Calculated properties

DFT-r2SCAN run on WMo2 (Cmme), with the lattice vectors of NbMo2 finished: DOS near E_F (about ±0.2 eV) = 0.534 states/eV per atom, orientationally averaged unscreened plasma frequency = 7.392 eV, (ρλ)_avg over directions = 7.922 10⁻¹⁶ Ω m²
LAK run on Ca2FeCo3Si2P2 (C2), (001) plane strained biaxially by -2.4% finished: DOS near E_F (about ±0.2 eV) = 0.355 states/eV per atom
SCAN+rVV10 run on FeRhCoSi (F-43m), -2% [001] uniaxial strain finished: DOS near E_F (about ±0.2 eV) = 0.646 states/eV per atom, average band velocity magnitude at E_F = 3.636 10⁵ m/s, spin polarization near the Fermi level = -50.53 %, maximum atom-resolved spin moment = 3.199 μ_B
BEEF-vdW run on FeCoAl2 (Fm-3m), at 10 GPa finished: DOS near E_F (about ±0.2 eV) = 0.841 states/eV per atom, average band velocity magnitude at E_F = 3.110 10⁵ m/s
DFT-PBEsol run on LaIrCuZn (R3m), with the lattice vectors of SrIrCuZn finished: DOS near E_F (about ±0.2 eV) = 0.512 states/eV per atom, average band velocity magnitude at E_F = 4.200 10⁵ m/s
vdW-DF run on Ti6IrBi (Pm-3), (001) biaxial strain, ε_∥ = +1.5%, ε_⊥ = 0 finished: DOS near E_F (about ±0.2 eV) = 1.171 states/eV per atom
DFT-PBEsol run on Mg3Cu2In (P4/mmm), on the lattice of Mg3Au2In finished: DOS near E_F (about ±0.2 eV) = 0.324 states/eV per atom
DFT-HSE06 run on PtIn2 (Fm-3m), +1.2% biaxial strain in the (111) plane finished: DOS near E_F (about ±0.2 eV) = 0.334 states/eV per atom, average band velocity magnitude at E_F = 13.03 10⁵ m/s, strain energy = 3.184 meV/atom, average in-plane normal stress (+ tensile, − compressive) = 2.009 GPa